bare TiN(100), MoOCl4 adsorbed on a full inhibitor layer of bis(dimethylamino)dimethylsilane (bound by SiMe2(NMe2)2 → SiC4H12N* + C2H6N*; 1.1 per nm²), 1.78 nm² cell, gas at 10 Pa
functional: transition-state theory on optB88-vdW//r2SCAN+rVV10
remark: not checked against measurements; with estimated vibrations
log₁₀ of the equilibrium fractional surface coverage of the undissociated molecule at 400 °C, reactions excluded: 0.0

aqueous-phase conversion of [Hf(OH)6]²⁻ to [Hf(C3H2O4)(OH)4]²⁻ with uptake of one C3H4O4 and release of 2 H2O, ligand, in any protonation state: malonate
functional: ωB97M-V/SMD//B3LYP-D4 with 12 explicit outer waters plus a DLPNO-CCSD(T) correction found without them
remark: not checked against measurements, and ωB97M-V/SMD's mean absolute error on binding constants is 1.8 log units; a structure keeps a stray imaginary mode
base-10 logarithm of the equilibrium constant at 25 °C: 15.6

defect complex of Sn_In and H near the interface of amorphous HfO2 on amorphous In2O3, 0.3 Å into the amorphous In2O3 from interface 1
functional: HSE06
remark: one site in one model; its depth differs with its charge
spin-only total magnetic moment of the supercell, charge state +2: 0.00 μ_B

amorphous In-Ga oxide (In:Ga = 3:1), O atom (bonded to 1 In and 2 Ga; 3.22 Å from the defect) at an O vacancy holding one H (charge -1; as H on metal; the missing O was bonded to 3 In and 1 Ga; nearest metals Ga at 1.6 Å, In at 2.3 Å, In at 2.6 Å, In at 3.0 Å and In at 3.6 Å)
functional: r²SCAN
remark: such values missed their lab check; a learned potential made the glass; it may ionize in a larger cell; metals trap two of the electrons, and in HSE06 such forms are almost never as stable as charge +1
¹⁷O quadrupolar coupling constant C_Q: 5.81 MHz
η_Q: 0.29

phosphorus atom in place of scandium at the Σ5 [001](310) symmetric tilt grain boundary in L12 Al3Sc, substituting on the most compressed Sc site, one solute atom per 1.06 nm²
functional: r²SCAN
remark: not checked against measurements; the solute relaxes over 1 Å off that site
impurity segregation energy with respect to a substitutional lattice site in bulk Al3Sc (negative if bound): -0.16 eV

single gas-phase pair of neutral Te and Ba atoms, lowest electronic state found
functional: scalar-relativistic r2SCAN
energy gap between the two lowest electronic configurations found at 0.35 Å: 0.31 eV
energy gap between the two lowest electronic configurations found at 0.6 Å: 0.53 eV
energy gap between the two lowest electronic configurations found at 0.7 Å: 0.70 eV
energy gap between the two lowest electronic configurations found at 0.8 Å: 0.42 eV
energy gap between the two lowest electronic configurations found at 0.9 Å: 0.22 eV
energy gap between the two lowest electronic configurations found at 1 Å: 0.51 eV

amorphous-phase SnO2, reaction Sn-O + HF → Sn-F + H-O of one molecule with one Sn-O bond, at one 1.93 Å bond picked for a low transition state, with the attacked Sn bonded to 5 O, and the leaving O to 2 Sn at an angle of 141° to the bond
functional: PBE0-D3(BJ) on r2SCAN+rVV10 geometries
remark: a learned potential made the glass; the molecule falls apart with no barrier; the attacked bond doesn't fully break
calculated HOMO–LUMO gap of the product cell at Γ: 3.01 eV

H interstitial near the Si(001) interface with Si3N4, 4.3 Å into the amorphous Si3N4 from interface 2, bonded to 1 N at charge +1, bonded to 1 Si at charge -1
functional: r²SCAN
remark: one site in one model; the same calculation in HSE06 missed its lab check
effective correlation energy U_eff at charge state 0: -3.22 eV

single gas-phase pair of neutral Ti and W atoms, lowest electronic state found
functional: scalar-relativistic r2SCAN
HOMO level at 0.3 Å separation: -4.28 eV
HOMO level at 0.35 Å separation: -4.89 eV
HOMO level at 0.4 Å separation: -4.88 eV
HOMO level at 0.45 Å separation: -4.76 eV
HOMO level at 0.5 Å separation: -4.47 eV
HOMO level at 0.6 Å separation: -4.21 eV

gas-phase dissociative electron attachment e⁻ + PHMe → PMe + H⁻
functional: PBE0-D3(BJ)//ωB97X-D3(BJ)
remark: not checked against measurements
thermodynamic energy threshold E_thr at 0 K: 2.53 eV

methyl-terminated amorphous SiO2 with residual OH (2.8 Si-CH3 and 1.4 OH per nm²), a model of SiOCH, reaction CF3C2H4SH → C3H4F3S* + H* (by S-H scission, opening one of the surface's Si-O bonds), 1.45 nm² cell
functional: r2SCAN+rVV10
remark: not checked against measurements; one patch of a glass that a learned potential made; the slab may have a lower form
reaction energy from the separated reactants to the adsorbed products: 0.21 eV

a free-standing (011) film of 12 cation layers cut from monoclinic (P21/c) HfO2, bare
functional: r2SCAN+rVV10
remark: not checked against measurements
⟨M–O⟩ bond length of 2-coordinated surface O atoms: 1.97 Å
average q_Bader of surface O bound to 2 cations: -1.22 e
⟨M–O⟩ bond length of 3-coordinated surface O atoms: 2.11 Å
average q_Bader of surface O bound to 3 cations: -1.32 e

InGaZnO4 with an amorphous structure, Zn atom (neighbours O at 1.94, 1.94, 1.95 and 1.98 Å; nearest metal Zn at 3.03 Å; 2.07 Å from the defect) at an O vacancy (charge +2; the missing O was bonded to 1 In, 1 Ga and 1 Zn; nearest metals In at 1.7 Å, Zn at 2.1 Å, Zn at 3.0 Å, Ga at 3.1 Å and Ga at 3.4 Å)
functional: LAK ΔSCF on r2SCAN geometries
remark: not checked against measurements; a learned potential made the glass; includes a lasting rearrangement of the glass; without the cell's charged background, about 0.2 eV higher per unit of positive charge
Zn 2p XPS binding energy shift vs. the mean over Zn atoms in the defect-free film: -0.79 eV

the reaction Hf(NH)Br2* → Hf(HBr)NBr* on Hf/N-terminated HfN(100)
functional: harmonic transition-state theory on optB88-vdW//rev-vdW-DF2
remark: the same calculation in rev-vdW-DF2 missed its lab check on barriers; the program warned about an electronic state; probably too high; only an estimate, as no saddle converged
log10 k_fwd (s⁻¹) at 200 °C: -19.0
log10 k_fwd (s⁻¹) at 300 °C: -13.2
log10 k_fwd (s⁻¹) at 400 °C: -9.1
300 °C reverse rate constant, log10(k/s⁻¹): 11.0

otherwise adsorbate-free Si(001)-(2×1), reaction H* + H* → H2(g) (recombinative desorption) at the two atoms of one dimer (Si-H and Sn-H), 2.36 nm² cell
functional: transition-state theory on r2SCAN+rVV10
remark: this method missed its lab check on barriers; the surface rearranged as it relaxed
log10(k/s⁻¹) at 400 °C: 1.9
log10(k/s⁻¹) at 600 °C: 4.6
log10(k/s⁻¹) at 800 °C: 6.2
log10(k/s⁻¹) at 1000 °C: 7.4

bare hexagonal La2O3(0001), reaction La* + 3 HCOOH(g) → La vacancy holding 3 H + La(HCOO)3(g) at a top La atom (originally bonded to 6 O), 1.20 nm² cell
functional: r2SCAN+rVV10
remark: this method missed its lab check on which materials etch
ΔE_overall per atom removed: -1.37 eV

In-Ga-Zn oxide (amorphous, 2:3:1 metal atomic ratio), O atom (neighbours Ga at 1.93 Å (which has 4 O), In at 2.16 Å (6 O), In at 2.18 Å (5 O), In at 2.41 Å (6 O)), defect-free, quenched sample 2
functional: LAK ΔSCF on r2SCAN geometries
remark: not checked against measurements; a learned potential made the glass
O 1s XPS binding energy shift vs. the mean over O atoms in the defect-free film: 0.08 eV

β-Ga2O3 in C2/m, C on O's site next to interstitial H, in its lowest form at each charge
functional: HSE06
remark: not checked against measurements
formation enthalpy change ΔH_f of the defect (q = -1, E_F = E_VBM) at -1.5% hydrostatic volumetric strain: 144 meV
formation enthalpy change ΔH_f of the defect (q = -1, E_F = E_VBM) at +1.5% hydrostatic volumetric strain: -142 meV
ΔE_form (-2% biaxial strain, (001) plane, q = -1, E_F at VBM): 248 meV
ΔE_form (+2% biaxial strain, (001) plane, q = -1, E_F at VBM): -327 meV
change in defect formation energy at -1% strain under uniaxial stress along [100], charge state -1, Fermi level at the VBM: 40 meV
change in defect formation energy at +1% strain under uniaxial stress along [100], charge state -1, Fermi level at the VBM: -41 meV

amorphous Si3N4 with 4.3 × 10¹⁴ F/cm² and 4.3 × 10¹⁴ NH/cm², etch step (*N)3SiF + COF2(g) → (*N)2SiF2 + *N(COF) (COF2 breaking the Si-N back bond), at the Si that starts bonded to F at 1.58, N at 1.73, N at 1.77 and N at 1.80 Å, whose 1.77 Å bond breaks, 1.16 nm² cell
functional: r2SCAN+rVV10
remark: its edge-sharing tetrahedra may be unusually reactive; one patch of a glass that a learned potential made; one site of one small amorphous model; the surface is metastable, as it has a lower form
Δμ_⊥ per cell (initial surface → adsorbed products, outward positive): -0.46 e Å

the Al adatom on Al-terminated C2/m CuAl(11-1), top atoms shifted to the lowest form found in the cut's own cell, cell with β = 125°
functional: RPBE + transition-state theory with r2SCAN vibrations
remark: the same calculation in r2SCAN missed its lab check on pure metals' adatoms; its lowest form is Al vacancy plus 2 × Al adatom; a lower form of the defect may exist; this form of the face wouldn't be stable in equilibrium; the path runs obliquely to this direction
log10 D of the defect itself, not weighted by its concentration, in cm²/s at 300 °C across [1-10]: -7.5

amorphous In-Ga-Zn oxide (In:Ga:Zn = 1:1:4), Zn atom (neighbours O at 1.91, 1.98 and 1.99 Å; nearest metal Ga at 2.71 Å; 2.99 Å from the defect) at an O vacancy holding one H (charge 0; as H on metal; the missing O was bonded to 2 Ga and 2 Zn; nearest metals Zn at 1.4 Å, Ga at 1.9 Å, Ga at 2.3 Å, Zn at 2.6 Å and Zn at 3.0 Å)
functional: r²SCAN
remark: not checked against measurements; a learned potential made the glass; the isotropic part lacks core polarization; this form is never the stable one in HSE06
isotropic HFCC of ⁶⁷Zn: 189 MHz
smallest-magnitude principal value of the ⁶⁷Zn hyperfine tensor: 175 MHz
intermediate-magnitude principal value of the ⁶⁷Zn hyperfine tensor: 182 MHz
⁶⁷Zn HFC tensor principal value of greatest magnitude: 210 MHz

amorphous In-Ga-Zn oxide (In:Ga:Zn = 2:1:2), In atom (bonded to 6 O; 3.28 Å from the defect) at an O vacancy (charge +2; the missing O was bonded to 3 In and 1 Zn; nearest metals In at 2.1 Å, Zn at 2.1 Å, In at 2.3 Å, In at 2.7 Å and In at 3.3 Å)
functional: r²SCAN
remark: such values missed their lab check, which had only other elements; a learned potential made the glass
nuclear quadrupole interaction constant C_Q(¹¹⁵In): -233 MHz
η_Q: 0.79

diamond cubic elemental silicon in Fd-3m, substitutional Au paired with substitutional Al (AuSi–AlSi), net spin 1 μB at charge +1 and 2 μB at charge 0
functional: DD-r2SCAN
remark: the spin is unsure
charge-state transition level (0/+1) referenced to the VBM: 0.14 eV
charge-state transition level (0/+1) under the CBM: 1.01 eV

an O vacancy in amorphous In-Ga-Zn oxide (In:Ga:Zn = 1:2:1), mean over 4 sites with 2 Ga + 1 Zn around the O site, Fermi level at the conduction band minimum, against ½O2
functional: HSE06
remark: a learned potential made the glass; not checked against measurements
defect formation energy, q = 0: 3.69 eV

electron-attachment-induced dissociation of gaseous GeN into Ge⁻ and a neutral nitrogen atom, parent molecule: germanium mononitride
functional: CCSD(T)//ωB97X-D3(BJ)
remark: not checked against measurements
thermodynamic energy threshold E_thr at 0 K: 2.16 eV

In-Ga-Zn oxide (amorphous, 3:1:1 metal atomic ratio), O atom (bonded to 1 In, 1 Ga and 1 Zn; to 1 In, 1 Ga and 2 Zn without the defect; 3.98 Å from the defect) at interstitial H (charge -1; as a hydroxyl; nearest metals Zn at 2.3 Å, Zn at 2.4 Å, Ga at 2.5 Å, Ga at 2.6 Å and In at 2.6 Å)
functional: LAK on r2SCAN geometries
remark: such values missed their lab check; a learned potential made the glass; it may ionize in a larger cell; metals trap two of the electrons, and in HSE06 such forms are almost never as stable as charge +1
¹⁷O quadrupolar coupling constant C_Q: 3.48 MHz

the gas-phase reaction ZrCl3(NiPr2) → ZrCl3(NHiPr) + propene
functional: CCSD(T)//PBE0-D3(BJ)
remark: not checked against measurements
ΔH‡ (298 K), one step: 278.1 kJ mol⁻¹

diffusion of the Al vacancy along the coincidence interface of NiAl(110) with two sheets of graphene, matched at 9:20 surface cells, rotated by 30°, graphene strained by 0.8% and -1.2%
functional: r2SCAN+rVV10
remark: the same calculation in r2SCAN missed its lab check; an idealized interface
E_seg relative to the same defect in bulk NiAl (negative = bound): 0.13 eV

first intermediate in the aqueous cleavage of the Si-H bond of Si(OSiH3)3-H (a cluster model of silicon's native oxide) by OH⁻ with N(CH3)4⁺, 3 further explicit waters, etchant at 1 mol/L, its parts already together, associative path; at this point: adduct
functional: B3LYP-D4/C-PCM
internuclear distance of the scissile Si–H bond to the leaving group: 1.486 Å

antipolar orthorhombic (Pbca) HfO2 with Er on 12.5% of the cation sites and compensating vacancies on 3.12% of the O sites, stress-free, one quasi-random Hf28Er4O62 cell
functional: r2SCAN+rVV10
V per cation: 33.69 Å^3

Mg_Al–Hf_Al complex at a (11-20)-oriented 180° domain wall in wurtzite-phase AlN, the armchair inversion boundary, charge 0, defect at (0.333, 0.667, 0) and (-0.667, -0.333, 0) of the non-polar parent's cell, one defect per 107 Å² of wall
functional: LDA on r2SCAN+rVV10 geometries
remark: not checked against measurements
domain-wall binding energy of the defect (positive = bound): 0.005 eV
absolute difference in defect energy between the two domains: 0.000 eV

4H-carborundum in P63mc, Co interstitial (Co_i), 4H polytype, charge 0, spin 1/2, about Cs symmetry
functional: PBEsol on HSE06 geometries
remark: this charge is never the stable one
total spin-up minus spin-down population of the C atoms: 0.37 electrons
total spin-up minus spin-down population of the Co atoms: 0.55 electrons
total spin-up minus spin-down population of the Si atoms: 0.08 electrons